DFT results

Within ωB97X-D3(BJ), the SiH<sub>2</sub>F<sub>2</sub> + AlH<sub>3</sub> → SiH<sub>3</sub>F + AlH<sub>2</sub>F ligand-exchange transition state in the gas phase (singlet reaction channel) is found to have an incipient Al–F bond distance of 1.79 Å and a Mayer's bond order for the nascent aluminum-fluorine bond of 0.63.
Within ωB97X-D3(BJ), the reactant complex (RC) of the protolysis AlF<sub>3</sub>(g) + HBr(g) → AlBrF<sub>2</sub>(g) + HF(g) (singlet spin state) is found to have an Al-F internuclear distance for the bond broken in going from reactants to products of 1.66 Å, a MBO of the Al–F bond that breaks in the reaction of 1.07, a H-Br internuclear distance for the bond broken in going from reactants to products of 1.43 Å, a MBO of the H–Br bond that breaks in the reaction of 0.95, an Al-Br bond distance (bond that forms during the reaction) of 2.60 Å and a MBO(Al–Br) for the bond formed during the reaction of 0.41.
the reaction of AlF<sub>3</sub> with CH<sub>3</sub>CH<sub>2</sub>OH to form Al(CH<sub>3</sub>CH<sub>2</sub>O)F<sub>2</sub> and HF in the gas phase was studied in ωB97X-D3(BJ), where its bond length r(Al–F) (reactant 1, reacting bond) equals 1.64 Å, its MBO of the reacting Al–F bond in reactant 1 equals 1.15, its Hirshfeld partial charge on the Al atom of the first reactant equals 0.86 e, its bond distance d(H–O) (reactant 2, reacting bond) equals 0.96 Å and its Mayer bond order (MBO) of the reactive H–O bond in the second reactant equals 0.98.
the product adduct in the gas-phase ligand-exchange reaction of Ti(CH<sub>3</sub>)<sub>2</sub>F<sub>2</sub> with Al(CH<sub>3</sub>)<sub>3</sub> to give Ti(CH<sub>3</sub>)<sub>3</sub>F and Al(CH<sub>3</sub>)<sub>2</sub>F (singlet spin state) was studied in ωB97X-D3(BJ), where its Al-F bond distance (bond that forms during the reaction) equals 1.81 Å and its MBO(Al–F) for the bond formed during the reaction equals 0.59.